Computed values

r2SCAN+rVV10 gives N-doped monoclinic HfO₂ (P21/c) with N on 3.12% of anion sites and charge-compensating vacancies on 1.56% of O sites (clamped to the polar phase's (001) plane at -2% biaxial strain, in its own lowest orientation, Hf32O61N2 cell) a theoretical density of 10.447 g/cc and an effective polar-mode frequency of 367 cm⁻¹.

PBEsol on HSE06 geometries predicts that the Si–H complex (Si_Ge–Hᵢ) in germanium (Ge) (at the measured lattice, charge 0, spin 1/2, about C3v symmetry, nucleus: Ge with 4 Ge at 2.44 to 2.45 Å, 5.91 Å from the atom with the most spin, mean of 3 alike) (remark: this charge is never the stable one; probably depends on the cell's size) has a Voronoi spin population of the atom of 0.009 electrons.

r2SCAN on r2SCAN+rVV10 geometries gives a Ti atom (bonded to 4 O, and to Co of the surface) of intact adsorbed Ti(OMe)4 on clean Si-Co-Si trilayer-terminated CoSi₂(111) (coverage 0.91 per nm²) a Ti Bader charge (ground state) of 2.02 e, a net Bader charge of the core-ionized titanium atom, core-hole charge included of 1.69 e and an adsorbate Bader electron gain in the core-hole state (overstates charge transfer) of 1.21.

DFT (r2SCAN) predicts that an N dangling bond (backed by two Si and one Ga) with O in place of the N near the interface of Si3N4 on the polar faces of Al0.25Ga0.75N (1.4 Å into the amorphous Si3N4 from interface 1, the metal face, (0001), of Al0.25Ga0.75N against Si3N4) (remark: one site in one model; one charge is only metastable; the glass itself may hold the carrier; the defect moves or rebonds away from this site; the carrier is trapped on other atoms nearby; the same calculation in HSE06 missed its lab check) has an ε(+1/0) − E_VBM, Al₀.₂₅Ga₀.₇₅N of 0.63 eV.

harmonic transition-state theory on optB88-vdW//rev-vdW-DF2 gives the reaction Rh(cod)(Cp)* → Rh(cyclo[CCHCHCHCH])(cod)* + H* on Rh(211) precovered with 7.3 CO per nm² (1.78 nm² cell, cod: 1,5-cyclooctadiene) (remark: the same calculation in rev-vdW-DF2 missed its lab check on clean surfaces' barriers; an adsorbate's ring lies on the surface, and has nearly left its metal; may be too fast, as any rise to the separated fragments isn't counted) a log10(kf/s⁻¹) at 200 °C of 1.0, a log10(kf/s⁻¹) at 300 °C of 3.0 and a log10(kf/s⁻¹) at 400 °C of 4.5.

PBEsol ΔSCF on r2SCAN+rVV10 geometries predicts that a surface Hf atom (bonded to 5 O and N, and to Cl of the adsorbate; 1.3 Å below the adsorbate-free surface's top heavy atom; one of 2 alike) beside intact adsorbed HfCl4 on aminated m-HfO₂(001) with 3.8 bridging NH₂/nm² and 3.8 bridging OH/nm² (coverage 0.95 per nm²) (remark: its lab check passed, but had no case like this; the surface is metastable, as it has a lower form; its calibration, in a metal, may not carry over; less sure for a transition metal in a compound) has a Hf 4f7/2 core ionization energy (relative to the vacuum level of the surface with no adsorbate, calibrated using one experimental peak) of 20.19 eV.

DD-r2SCAN predicts that C replacing O (C_O) in α-aluminium oxide (R3̄c) (net spin 0 μB at charge +2 and 1 μB at charge +1) (remark: it has rearranged away from the named sites; one charge is never the lowest (negative U)) has a (+/2+) CTL above the VBM of 3.73 eV and a (+/2+) CTL below the CBM of 6.42 eV.

LAK on r2SCAN geometries predicts that an O atom (bonded to 4 In; 3.11 Å from the defect) at interstitial H (charge +1; as a hydroxyl; nearest metals In at 2.6 Å, In at 2.7 Å, In at 2.7 Å, Ga at 2.8 Å and In at 3.0 Å) in a-InGaZnO (In:Ga:Zn = 3:2:1) (remark: such values missed their lab check; a learned potential made the glass) has a ¹⁷O quadrupolar coupling constant C_Q of -2.16 MHz.

r2SCAN+rVV10 gives the etch reaction BaF2(s) + H2(g) → BaHF(g) + HF(g) of BaF₂ (bulk) (Fm-3m) an overall reaction energy per atom removed of 6.44 eV.

DLPNO-CCSD(T)/CBS//B3LYP-D4 plus ωB97M-V/SMD solvation gives Ge-Si bond oxidation in an aqueous medium with H₂O₂ as the oxidizing agent (SiGe represented by a GeH₂(SiH₃)-SiH₃ cluster) (1 further explicit water, etchant at 1 mol/L, multistep oxidation) (remark: this method missed its lab check) a reactant-complex free energy at 25 °C, referenced to the free reactants of 27.5 kJ/mol, a Gibbs energy of activation Δ‡G for TS1 measured from the isolated reactants (formation of the Si-O bond, 25 °C) of 151.7 kJ/mol, a Gibbs free energy of the intermediate (bond intact) relative to the separated reactants at 25 °C of 148.2 kJ/mol, a Gibbs energy of the second transition state relative to the separated reactants (Ge-O forms, Ge-Si breaks and O-O breaks, 25 °C) of 146.0 kJ/mol and a relative free energy of the product complex (PC) at 25 °C, with the sum of the isolated reactants set to zero of -405.1 kJ/mol.

rev-vdW-DF2 predicts that the saddle point for B migration into the Ni/Si-terminated (010) surface of NiSi (axes b < a < c, 1.7 B atoms/nm², between its most stable site up to 2.15 Å deep and that 2.15 to 4.3 Å deep) (remark: the saddle leads to a state with a displaced host atom) has a height h of B above the top atoms of the bare surface of -2.60 Å, a B–Si nearest-neighbour distance of 2.02 Å, a B–Ni nearest-neighbour distance of 2.03 Å and a B Bader charge of -0.79 e.

DFT (LDA) gives w-Zn₀.₆₇Mg₀.₃₃O with 8.33% Ga and 4.17% compensating vacancies on the cation sublattice (stress-free, one quasi-random Zn26Mg16Ga4O48 cell) (remark: not checked against measurements) a vL along c at constant D of 6.31 km s⁻¹.